Computed values

Q: What does r2SCAN+rVV10 give for CsKCuSb (#63)?
A: The crystallographic density Dx is 4.28 g/cm³, the energy above the lowest-energy combination of other phases is 34 meV per atom and the E_coh is 2.58 eV/atom.

Task: estimate the r²SCAN result for CrVAsO6 (#102).
Answer: crystallographic density Dx 5.29 g/cm³ and E_coh 5.21 eV/atom

As measured, Ge2Sb2Te5 (P-3m1) has a density of 6.35 g/cm³ (trigonal, single crystal, X-ray density).
Q: What does r2SCAN+D4 give for trigonal Ge2Sb2Te5?
A: The crystallographic density Dx is 6.28 g/cm³ and the energy above the lowest-energy combination of other phases is 26 meV per atom.

Q: What does PBE give for Ba2PtCl2 (#164)?
A: The crystallographic density Dx is 5.32 g/cm³, the energy above the lowest-energy combination of other phases is 130 meV per atom and the E_coh is 4.20 eV/atom.

Task: estimate the r²SCAN result for Cs2InGaTe4 (#121).
Answer: crystallographic density Dx 5.07 g/cm³, energy above the lowest-energy combination of other phases 31 meV per atom and E_coh 2.85 eV/atom

Q: What does r2SCAN+rVV10 give for CsRb3S2 (Pmc21)?
A: The crystallographic density Dx is 3.56 g/cm³, the energy above the lowest-energy combination of other phases is 2 meV per atom and the E_coh is 2.82 eV/atom.

Task: estimate the r²SCAN result for CsMn(CN)3 (#225).
Answer: crystallographic density Dx 3.30 g/cm³, energy above the lowest-energy combination of other phases 93 meV per atom and E_coh 5.38 eV/atom

Task: estimate the r2SCAN+rVV10 result for RbKSe (#216).
Answer: crystallographic density Dx 2.83 g/cm³, energy above the lowest-energy combination of other phases 34 meV per atom and E_coh 2.75 eV/atom